{"compound": "RuAl(110) in contact with PdCoO2(01−12) (delafossite type)", "method": "r2SCAN+rVV10", "remark": "this method failed its lab check", "work of separation [J/m²]": 2.76, "work of adhesion (at most twice the metal's surface energy) [J/m²]": 2.76, "contact angle [degrees]": 89}